DFT results

Calculations on Hf₃SnO₈ in I4̄2m with DFT (PBEsol) yield a ΔEf of -3.15 eV per atom.
With SevenNet-l3i5 (machine-learned potential), we obtain for Na₄MnN₂S in P4/mmm (P = 6 GPa) an atomic volume of 14.1 Å^3/atom.
Calculations on HfCrFe2 in P4/mmm (-3.6% uniaxial strain along [001]) with PW91 yield a lowest optical phonon frequency at Γ (imaginary shown as negative) of 108.2 1/cm.
Calculations on CaPbTi₂O₆ in P4mm (under uniaxial strain of +1.5% in the [110] direction, other dimensions fixed) with MACE-MPA-0 (machine-learned potential) yield a total energy per atom referenced to zero strain of 1.614 meV/atom and a uniaxial stress (+ tensile, − compressive) of 2.495 GPa.
With DFT (PBEsol), we obtain for GaScO₃ in R3̄ an atomic volume of 10.6 Å^3/atom.
Measurements on unstrained AlN (phase not stated) find a band gap of 6.2 eV (298 K, second group's measurement, ±0.1 eV, optical absorption). With HSE06@PBE, we obtain for rock-salt aluminum nitride ([001]–[110] shear strain: +2.4%) a calculated band gap of 5.72 eV.
With MACE-MPA-0 (machine-learned potential), we obtain for PbBiFeTiO₆ in Imm2 ((100)-plane biaxial strain: -0.5%) a total energy per atom referenced to zero strain of 0.377 meV/atom and a half-trace of the in-plane stress tensor (compression negative) of -0.850 GPa.
With PBE+D3(BJ), we obtain for WMoS₄ in R3m ((0001)-plane biaxial strain: +3%) an electron band mass of 0.59 m_0.